Task: estimate the r2SCAN result for FrInPb (space group P4/nmm).
Answer: volume-normalized absorption cross section of a small nanosphere in water (400–700 nm) 17 μm²/μm³ and volume-normalized absorption cross section of a small nanosphere in water (700–1350 nm) 5.3 μm²/μm³

Q: What does r2SCAN give for cubic AlCu (space group Pm-3m, cubic)?
A: The volume-normalized absorption cross section of a small nanosphere in water (400–700 nm) is 7.3 μm²/μm³ and the volume-normalized absorption cross section of a small nanosphere in water (700–1350 nm) is 2.5 μm²/μm³.

Task: estimate the r2SCAN result for tetragonal Mg4Ba2Ge3Si (space group P-4m2, tetragonal).
Answer: volume-normalized absorption cross section of a small nanosphere in water (400–700 nm) 10 μm²/μm³ and volume-normalized absorption cross section of a small nanosphere in water (700–1350 nm) 10 μm²/μm³

Task: estimate the r2SCAN result for B2 PdAl (space group Pm-3m).
Answer: volume-normalized absorption cross section of a small nanosphere in water (400–700 nm) 34 μm²/μm³ and volume-normalized absorption cross section of a small nanosphere in water (700–1350 nm) 0.94 μm²/μm³